Calculated properties

* gaseous GaCl(NH2), name: amidochlorogallium: ωB97M-V//ωB97X-D3(BJ) Ga 4s component of the MO emptied upon vertical ionization 39 %, Ga 4p component of the MO emptied upon vertical ionization 22 %, Cl 3p component of the MO emptied upon vertical ionization 17 %, N 2p component of the MO emptied upon vertical ionization 10 %, fraction of the orbital vacated by vertical ionization not spanned by the occupied free-atom shells 7 %, root-mean-square orbital radius r_rms of the electron removed by vertical ionization 1.8 angstrom
* gaseous Ga(OH), name: hydroxogallium: ωB97M-V//ωB97X-D3(BJ) Ga 4s component of the MO emptied upon vertical ionization 49 %, O 2p component of the MO emptied upon vertical ionization 35 %, Ga 4p component of the MO emptied upon vertical ionization 11 %, root-mean-square orbital radius r_rms of the electron removed by vertical ionization 1.7 angstrom
* gaseous GaMe(NH3), name: ammine(methyl)gallium: ωB97M-V//ωB97X-D3(BJ) Ga 4s component of the MO emptied upon vertical ionization 32 %, C 2p component of the MO emptied upon vertical ionization 28 %, Ga 4p component of the MO emptied upon vertical ionization 26 %, fraction of the orbital vacated by vertical ionization not spanned by the occupied free-atom shells 5 %, root-mean-square orbital radius r_rms of the electron removed by vertical ionization 1.9 angstrom
* gaseous GaCl2(AsH3), name: (arsine)dichlorogallium: ωB97M-V//ωB97X-D3(BJ) Ga 4s component of the MO emptied upon vertical ionization 36 %, Cl 3p component of the MO emptied upon vertical ionization 27 %, Ga 4p component of the MO emptied upon vertical ionization 21 %, As 4p component of the MO emptied upon vertical ionization 4 %, fraction of the orbital vacated by vertical ionization not spanned by the occupied free-atom shells 6 %, root-mean-square orbital radius r_rms of the electron removed by vertical ionization 2.1 angstrom